First-principles data

Crystal & Case & Theory & Remark & Arrhenius activation energy Ea,des for desorption of the intact molecule, T = 250 °C [eV] & Decadic logarithm of the molecular desorption rate constant in s⁻¹ at 150 °C & Decadic logarithm of the molecular desorption rate constant in s⁻¹ at 250 °C & Decadic logarithm of the molecular desorption rate constant in s⁻¹ at 350 °C \\
\hline
amorphous SiO2 with 4.1 OH per nm² & HfCl4 adsorbed on a full inhibitor layer of 1,3-diisopropylimidazol-2-ylidene (bound by IiPr + H* → C9H17N2*; 0.7 per nm²), 1.45 nm² cell & transition-state theory on ωB97M-V//r²SCAN+rVV10 & not checked against measurements; one patch of a glass that a learned potential made; the slab has a lower form; with estimated vibrations & 2.69 & -14.1 & -8.0 & -3.8 \\